Compound; Space group; Theory; Result
Mo3SSe5; P3m1; r²SCAN+rVV10; "Voigt–Reuss–Hill shear modulus 30.27 GPa; polycrystalline Young's modulus (Hill) 74.42 GPa; C11 165.0 GPa; C12 5.41 GPa; C13 25.61 GPa; C33 41.02 GPa"
Ba3Ga3Ge2SbO14; P321, trigonal; DFT-PBEsol; "Voigt–Reuss–Hill shear modulus 42.30 GPa; polycrystalline Young's modulus (Hill) 111.0 GPa; C11 142.3 GPa; C12 69.14 GPa; C13 74.55 GPa"
In3Al2As3P2; R3m, rhombohedral; PET-OMat-S+D3(BJ) (machine-learned potential); "Voigt–Reuss–Hill shear modulus 30.93 GPa; polycrystalline Young's modulus (Hill) 79.98 GPa; C11 110.5 GPa; C12 42.50 GPa; C13 37.35 GPa; C33 125.1 GPa"
NaLaSnO4; P4/nmm, tetragonal; MACE-MPA-0 (machine-learned potential); "Voigt–Reuss–Hill shear modulus 35.14 GPa; polycrystalline Young's modulus (Hill) 94.54 GPa; C11 161.8 GPa; C12 45.19 GPa; C13 88.38 GPa; C33 158.8 GPa"
cesium nitrite; C2, monoclinic; SevenNet-0+D3(BJ) (machine-learned potential); "Voigt–Reuss–Hill shear modulus 4.80 GPa; polycrystalline Young's modulus (Hill) 13.18 GPa; isotropic Poisson ratio (VRH) 0.372; aggregate compressional wave velocity VP 2.787 km/s; polycrystalline transverse sound velocity 1.257 km/s; ΘD (elastic) 145.4 K"
SnGeAs2Se2; Pnna, orthorhombic; PET-OMat-S+D3(BJ) (machine-learned potential); "Voigt–Reuss–Hill shear modulus 14.89 GPa; polycrystalline Young's modulus (Hill) 37.85 GPa; maximum phonon frequency at Γ (simulation cell) 295.7 cm⁻¹; mixing energy relative to GeAsSe and SnAsSe in the Pnna structure 4.999 meV atom⁻¹; isotropic Poisson ratio (VRH) 0.271"
Cu3In2Ge; P6/mmm, hexagonal; MACE-MPA-0 (machine-learned potential); "Voigt–Reuss–Hill shear modulus 23.87 GPa; polycrystalline Young's modulus (Hill) 64.90 GPa; C11 119.5 GPa; C12 69.01 GPa; C13 54.12 GPa; C33 103.0 GPa"
Zn5Se4Te; R3m, rhombohedral; SevenNet-0 (machine-learned potential); "Voigt–Reuss–Hill shear modulus 19.08 GPa; polycrystalline Young's modulus (Hill) 51.22 GPa; C11 84.98 GPa; C12 41.63 GPa; C13 35.02 GPa; C33 93.33 GPa"